Simulation summary

- SiO2(101) (α-cristobalite) terminated by 2.4 OH and 2.4 trimethylsilyloxy groups per nm², band of the rock of CH3 bonded to Si (mixed with the antisymmetric Si-C stretch of CH3 bonded to Si; motion of the slab's own bonds; the 2nd highest in wavenumber of 3 such; 6 modes per cell) at the reacting site after the step O-H* + SiMe3(NMe2) → O-SiMe3* + HNMe2, 1.6 nm² cell: r2SCAN+rVV10 (remark: such values missed their lab check in r2SCAN+rVV10; one of several forms of this termination; the product may have lower forms; less sure, as it couples to atoms that were held) intensity-weighted mean harmonic frequency 778 cm^-1, harmonic freq. (deuterated, H → D) 655 cm^-1